We ran HSE06 on the (110) AlHg2AgTe4 surface (I-42m) (Te termination above 2 Hg, from the bulk band edges) and found that its ionization potential (IP) is 5.55 eV.

We ran HSE06 on the (13-1) Mg2MnP2O8 surface (P2_1/c) (O termination above O, O and O, from the bulk band edges) and found that its ionization potential (IP) is 7.19 eV.

When the (110) calcium selenate surface (Cmce) (O termination above O and CaSe, from the bulk band edges) is calculated with r2SCAN, the ionization potential (IP) is 8.26 eV.

We ran HSE06 on the (110) surface of BaSF (C2/m) (ending in Ba over F, from the bulk band edges) and found that its ionization potential (IP) is 4.33 eV.

When the (131) CdMg5S6 surface (C2/m) (CdMg5S6 termination above CdMg5S6, from the bulk band edges) is calculated with HSE06, the ionization potential (IP) is 5.69 eV.

We ran HSE06 on the (010) Bi2Ba5O10 surface (Cc) (Ba2O2 termination above O, from the bulk band edges) and found that its ionization potential (IP) is 4.89 eV.

We ran r2SCAN+rVV10 on the (001) MgAg2GeTe4 surface (I-42m) (half a layer of Ag termination above 2 Te, from the bulk band edges) and found that its ionization potential (IP) is 4.87 eV.

We ran HSE06 on the (001) C4H6MnO6 surface (P2_12_12_1) (H (out of H3O2) termination above H2O2 (out of H3O2) and MnO, from the bulk band edges) and found that its ionization potential (IP) is 6.21 eV.

We ran r2SCAN on the (001) V2Ta2SrO11 surface (Cm) (half a layer of SrO2 termination above V, from the bulk band edges) and found that its ionization potential (IP) is 6.07 eV.

We ran HSE06 on the (101) YSbF8 surface (P2_1/m) (2 F termination above 2 F and F, from the bulk band edges) and found that its ionization potential (IP) is 11.09 eV.

We ran r2SCAN+rVV10 on the (100) Na(CH4ON2)Cl·H2O surface (C2) (H termination above H and N, from the bulk band edges) and found that its ionization potential (IP) is 5.65 eV.

When the (001) V2CaO4 surface (C222_1) (O termination above V, from the bulk band edges) is calculated with r2SCAN+U, the ionization potential (IP) is 4.48 eV.

When the (111) Os2La3O10 surface (C2/m) (half a layer of O termination above O, La, OsO, O and O, from the bulk band edges) is calculated with HSE06, the ionization potential (IP) is 5.84 eV.

We ran r2SCAN+U on the (131) surface of FeSbO4 (Cmmm) (ending in O over O and FeSb, from the bulk band edges) and found that its ionization potential (IP) is 7.10 eV.

When the (010) orthorhombic silicon diarsenide surface (Pbam) (As termination above 2 As, from the bulk band edges) is calculated with HSE06, the ionization potential (IP) is 5.28 eV.

We ran HSE06 on the (10-12) PdBaTe surface (P6_3/mmc) (PdTe termination above 2 Ba, from the bulk band edges) and found that its ionization potential (IP) is 3.08 eV.

We ran HSE06 on the (20-1) CdCu2GeTeSe3 surface (Cm) (Se termination above 2 Cu, from the bulk band edges) and found that its ionization potential (IP) is 5.94 eV.

We ran HSE06 on the (110) surface of LiCrSi2O6 (P21/c) (ending in 2 O over 2 Cr, from the bulk band edges) and found that its ionization potential (IP) is 8.06 eV.

We ran HSE06 on the (101) BiSrLi surface (Pnma) (Li termination above Bi, from the bulk band edges) and found that its ionization potential (IP) is 3.64 eV.

We ran HSE06 on the (001) ZnBi2F12 surface (P-1) (F termination above F and F, from the bulk band edges) and found that its ionization potential (IP) is 12.17 eV.

When the (001) BiSbS3 surface (Pnma) (S termination above Sb, from the bulk band edges) is calculated with HSE06, the ionization potential (IP) is 6.03 eV.

We ran HSE06 on the (111) Y3RbF10 surface (Fm-3m) (3 F termination above 3 F and RbY3, from the bulk band edges) and found that its ionization potential (IP) is 9.90 eV.

We ran r2SCAN on the (001) surface of X2-Er2SiO5 (C2/c) (ending in Er over O, O, O, Er and 2 O, from the bulk band edges) (remark: 4f levels left out) and found that its ionization potential (IP) is 6.08 eV.

We ran HSE06 on the (-111) C12H12BN8Tl surface (P-1) (N (out of C2N2H) termination above H (out of C2H), CH (out of CH2), C, H, H (out of CH2), 2 H, 2 C (out of C2H), C2NH (out of C2N2H) and N, from the bulk band edges) and found that its ionization potential (IP) is 6.92 eV.